Calculated properties

| Compound | Space group | Functional | Remark | Result |
|---|---|---|---|---|
| CsVS3 | C2221 | PET-OMat-S (machine-learned potential) | - | V/N 28 Å^3/atom |
| MnPb2 | I4/mcm | DFT-HSE06 | not the ground state | E_form 0.1 eV atom⁻¹ |
| FeGe2 (iron digermanide) | Fmmm | HISS | - | magnetic moment per atom 0.0 μB/atom |
| Ga2PoS4 | I4/m | DFT-r2SCAN | without LO-TO splitting | highest-frequency Γ mode without LO–TO splitting 402 1/cm |